Calculated properties

## Co₃FrO₆ (C2/m, No. 12)
r2SCAN+U shifted to the HSE06 gap results
theoretical absorption threshold measured from the band-gap energy: 0.08 eV
direct absorption edge (α = 10 μm⁻¹): 2.86 eV
absorption coefficient at 589 nm from direct transitions: 0.00 per μm
ideal solar conversion efficiency of a 0.5 micron thick PV cell without phonon-assisted absorption: 8.2 %

## Al₄CO₄ (Cmc2₁, No. 36)
r2SCAN results
principal EFG component V_zz at the C site: 0.46 ×10²¹ V/m²
asymmetry parameter of the electric field gradient at C: 0.15